Calculated properties

## am-HfO2 with a surface OH concentration of 6.7 per nm², Ta atom (in C8H24N4Ta; bonded to 4 N, and to 2 O of the surface) of the adsorbed product of the step O-H* + Ta(NMe2)5 → O-Ta(NMe2)4* + HNMe2, adsorbate coverage of 0.84 per nm²
PBEsol ΔSCF on r2SCAN+rVV10 geometries results
remark: not checked against measurements; one small patch, and a learned potential made the glass; the product may have lower forms; less sure for a transition metal in a compound
Ta 4f7/2 binding-energy shift from the gas-phase Ta(NMe2)5 reference (Ta bonded to 5 N): 0.35 eV

## am-Ta2O5 with a surface OH concentration of 4.7 per nm², surface Ta atom (bonded to 5 O, and to Cl of the adsorbate; 1.9 Å below the adsorbate-free surface's top heavy atom) beside reacted SiH2Cl2 (split into ClH2Si (on O) and Cl (on Ta)), adsorbate coverage of 0.79 per nm²
PBEsol ΔSCF on r2SCAN+rVV10 geometries results
remark: its lab check passed, but had no case like this; one small patch, and a learned potential made the glass; the surface is metastable, as it has a lower form; other products may be lower; less sure for a transition metal in a compound
ΔBE(Ta 4f7/2) vs. the substrate peak: -0.16 eV

## clean (100) facet of the cubic polymorph of TaN (distorted structure), surface Ta atom (bonded to 5 N, and to C of the adsorbate; 2.6 Å below the adsorbate-free surface's top heavy atom) beside reacted CF (split into C (on N and Ta) and F (on Ta)), adsorbate coverage of 0.65 per nm²
RPBE ΔSCF on r2SCAN+rVV10 geometries results
remark: its lab check passed, but had no case like this; the thin slab distorts; the surface is metastable, as it has a lower form; the slab is probably too thin, so it may be 0.4 eV off; other products may be lower
ΔBE(Ta 4f7/2) vs. the substrate peak: -0.62 eV

## pristine W(110), Ta atom (bonded to 5 Cl, and to 3 W of the surface) of intact adsorbed TaCl5, adsorbate coverage of 0.88 per nm²
PBEsol ΔSCF on r2SCAN+rVV10 geometries results
remark: not checked against measurements; partly dissociated, with a bond stretched by over 18%; at best metastable, as a reacted form is lower; less sure for a transition metal in a compound
work-function-corrected Ta 4f7/2 binding energy shift vs. Ta with 5 bonded Cl neighbours in TaCl5 vapour (Φ of the adsorbate-free surface added): -4.71 eV

## hydroxylated hexagonal La2O3(0001) surface at a coverage of 10.0 OH nm⁻², Ta atom (in C6H19N3OTa; bonded to 3 N and O, and to 2 O of the surface) of the adsorbed product of the step O-Ta(NMe2)4* + H2O → O-Ta(NMe2)3(OH)* + HNMe2 (earlier: Ta(NMe2)5 binds at O-H and loses NMe2 as HNMe2), adsorbate coverage of 0.83 per nm²
r2SCAN ΔSCF on r2SCAN+rVV10 geometries results
remark: not checked against measurements; one of several forms of this termination; the surface is metastable, as it has a lower form; the product may have lower forms; a little less sure, as it converged slowly; less sure for a transition metal in a compound
Ta 4f7/2 binding-energy shift from the gas-phase Ta(NMe2)5 reference (Ta bonded to 5 N): -0.87 eV
final-state (screening) part of the Ta 4f7/2 shift (relative to Ta bonded to 5 N in gaseous Ta(NMe2)5): -0.69 eV